Simulation summary

compound	space group	case	method	work function Φ [eV]
hexagonal Y-Pt-In compound YPt₂In	P6₃/mmc, no. 194	(0001) facet, terminated by a half-occupied layer of Pt, with Y beneath	DFT-r2SCAN	3.62